DFT results

Formula, Case, Method, Remark, Vertical hole photoionization energy of the defect in charge state +2 [eV]
monoclinic hafnia, "nitrogen substitutional on oxygen (N_O), O site with 3 Hf ligands, mean bond length 2.08 Å, net spin moment 1 μB when the charge is +2 and 0 μB when it is +1, metastable geometry at charge +2", DFT-r2SCAN, one charge is never the lowest (negative U); the host also self-traps holes; such energies were too low in their lab check, 2.13